Simulation summary

1. the reaction 5 TiCpCl3(g) + 7 SiH3CH3(g) → Ti5Si3(s) + 5 CpH(g) + 7/2 C2H4(g) + 4 SiH3Cl(g) + 11 HCl(g): CCSD(T) with measured sublimation enthalpies and rev-vdW-DF2's formation energy of the solid ΔH(298 K) of reaction 18.92 eV
2. reaction 2 Ni(PF3)4(g) + 3 Al(C2H5)3(g) → Ni2Al3(s) + 8 PF3(g) + 9 C2H4(g) + 9/2 H2(g): CCSD(T) with measured sublimation enthalpies and rev-vdW-DF2's formation energy of the solid ΔH(298 K) of reaction 7.45 eV
3. reaction 2 MoOCl4(g) + B2H6(g) → Mo(s) + MoO2Cl2(g) + 2 BCl3(g) + 3 H2(g): ωB97M-V with measured sublimation enthalpies (remark: this method missed its lab check) ΔH(298 K) of reaction -4.19 eV
4. reaction 1/2 AlH3(N(CH3)3)(g) + 1/2 [Cu(Me-amd)]2(g) → Cu(s) + 1/2 AlH2(Me-amd)(g) + 1/2 HMe-amd(g) + 1/2 N(CH3)3(g), HMe-amd: N,N'-dimethylacetamidine, Me-amd: N,N'-dimethylacetamidinate: ωB97M-V with measured sublimation enthalpies (remark: this method missed its lab check) ΔH(298 K) of reaction -0.88 eV
5. the reaction PtF6(g) + 3/2 CH3OH(g) → Pt(s) + 3/2 CO(g) + 6 HF(g): CCSD(T) with measured sublimation enthalpies ΔH(298 K) of reaction -10.12 eV
6. reaction NiCp2(g) + 43/4 O2(g) → Ni(s) + 10 CO2(g) + 7/2 H2(g) + 3/2 H2O(g): ωB97M-V with measured sublimation enthalpies (remark: this method missed its lab check) ΔH(298 K) of reaction -46.90 eV
7. net reaction MoBr4(g) + 3SiH3CH3(g) = MoSi2(s) + SiBr4(g) + 3H2(g) + 3CH4(g): ωB97M(2) with measured sublimation enthalpies and rev-vdW-DF2's formation energy of the solid (remark: the same calculation in ωB97M-V missed its lab check) ΔH(298 K) of reaction -5.22 eV
8. overall deposition reaction WCl6(g) + 3/2 Si2H6(g) → W(s) + 3 SiCl2(g) + 9/2 H2(g): ωB97M-V with measured sublimation enthalpies (remark: this method missed its lab check) ΔH(298 K) of reaction -1.24 eV
9. reaction Rh(Me-amd)(CO)2(g) + AlH3(N(CH3)3)(g) → Rh(s) + AlH2(Me-amd)(g) + N(CH3)3(g) + 2 CO(g) + 1/2 H2(g), Me-amd: N,N'-dimethylacetamidinate: CCSD(T) with measured sublimation enthalpies ΔH(298 K) of reaction -0.27 eV
10. reaction Ru(acac)2(CO)2(g) + 1/2 Si2H6(g) → Ru(s) + SiH3OC(CH3)(CHC(CH3)(O))(g) + 7/2 CHCOH(g) + 1/4 O2(g), acac: acetylacetonate: ωB97M(2) with measured sublimation enthalpies (remark: the same calculation in ωB97M-V missed its lab check) ΔH(298 K) of reaction 10.89 eV
11. the reaction TiCpCl3(g) + 7/2 SiH2Cl2(g) → TiSi2(s) + 3/2 SiCl2(g) + 5/2 C2H2(g) + 7 HCl(g): ωB97M(2) with measured sublimation enthalpies and rev-vdW-DF2's formation energy of the solid (remark: the same calculation in ωB97M-V missed its lab check) ΔH(298 K) of reaction 12.52 eV
12. reaction CoCp2(g) + 2 Si2Cl6(g) + H2(g) → CoSi(s) + 3 SiCl4(g) + 2 CpH(g): ωB97M-V with measured sublimation enthalpies and rev-vdW-DF2's formation energy of the solid (remark: this method missed its lab check) ΔH(298 K) of reaction -2.40 eV
13. reaction Ti(N(CH3)2)3Cp(g) + 1/2 Si2Cl6(g) → TiSi(s) + 4 C2H4(g) + 3 HCN(g) + 1/2 H2(g) + 3 HCl(g): CCSD(T) with measured sublimation enthalpies and rev-vdW-DF2's formation energy of the solid ΔH(298 K) of reaction 8.36 eV
14. reaction Sc(Me-amd)Cp2(g) + 1/3 Si3H8(g) → ScSi(s) + 2 CpH(g) + C2H4(g) + 2 HCN(g) + 11/6 H2(g), Me-amd: N,N'-dimethylacetamidinate: ωB97M(2) with measured sublimation enthalpies and rev-vdW-DF2's formation energy of the solid (remark: the same calculation in ωB97M-V missed its lab check) ΔH(298 K) of reaction 5.60 eV
15. reaction 5 MoOCl4(g) + 26 SiH2I2(g) → Mo5Si3(s) + 5 SiCl4(g) + 13 SiI4(g) + 5 SiO(g) + 26 H2(g): CCSD(T) with measured sublimation enthalpies and rev-vdW-DF2's formation energy of the solid ΔH(298 K) of reaction -17.38 eV
16. reaction 4 Al(CH3CH(CH2)CH3)3(g) + 9/2 [Cu(Me-amd)]2(g) → Cu9Al4(s) + 9 HMe-amd(g) + 12 CH3C(CH2)CH3(g) + 3/2 H2(g), HMe-amd: N,N'-dimethylacetamidine, Me-amd: N,N'-dimethylacetamidinate: ωB97M-V with measured sublimation enthalpies and rev-vdW-DF2's formation energy of the solid (remark: this method missed its lab check) ΔH(298 K) of reaction -0.24 eV